## BiScO4 [Cmmm], interstitial H
HSE06 results
(+/0) level relative to the valence band maximum: 1.74 eV
donor ionization energy (+/0): 0.01 eV